Computed values

formula  space group  theory  result
Sr2H3I  P-3m1, No. 164  r2SCAN + SOC  valence spin splitting 0.00 meV; valence spin splitting coefficient α 0.00 eV Å; conduction spin splitting 0.00 meV; conduction spin splitting coefficient α 0.00 eV Å
Zn(AsF6)2  P-1  r2SCAN + SOC  valence spin splitting 0.00 meV; valence spin splitting coefficient α 0.00 eV Å; conduction spin splitting 0.00 meV; conduction spin splitting coefficient α 0.00 eV Å
Cs2RbIn9  I-4m2, No. 119  r2SCAN + SOC  valence spin splitting 55 meV; conduction spin splitting 21 meV
C21H14BrClN2  P-1, No. 2  r2SCAN + SOC  valence spin splitting 0.00 meV; valence spin splitting coefficient α 0.00 eV Å; conduction spin splitting 0.00 meV; conduction spin splitting coefficient α 0.00 eV Å
C13H9IN2O6  P-1  r2SCAN + SOC  valence spin splitting 0.00 meV; valence spin splitting coefficient α 0.00 eV Å; conduction spin splitting 0.00 meV; conduction spin splitting coefficient α 0.00 eV Å
Sr2ZnBi2  Pbcm, No. 57  r2SCAN + SOC  valence spin splitting 0.00 meV; valence spin splitting coefficient α 0.00 eV Å; conduction spin splitting 0.00 meV; conduction spin splitting coefficient α 0.00 eV Å
YSeF  P21/m, No. 11  r2SCAN + SOC  valence spin splitting 0.00 meV; valence spin splitting coefficient α 0.00 eV Å; conduction spin splitting 0.00 meV; conduction spin splitting coefficient α 0.00 eV Å
Cd(OH)Cl  P63mc, No. 186  r2SCAN + SOC  valence spin splitting 0.00 meV; conduction spin splitting 0.00 meV
PbMgTeO6  P-31c, No. 163  r2SCAN + SOC  valence spin splitting 0.00 meV; valence spin splitting coefficient α 0.00 eV Å; conduction spin splitting 0.00 meV; conduction spin splitting coefficient α 0.00 eV Å
BaCo2P2  P3221, No. 154  r2SCAN + SOC  valence spin splitting 23 meV; conduction spin splitting 23 meV
C8H24Ge2InP  P-1, No. 2  r2SCAN + SOC  valence spin splitting 0.00 meV; valence spin splitting coefficient α 0.00 eV Å; conduction spin splitting 0.00 meV; conduction spin splitting coefficient α 0.00 eV Å
Rb2Sr2(CO3)3  I213  r2SCAN + SOC  valence spin splitting 0.00 meV; conduction spin splitting 0.00 meV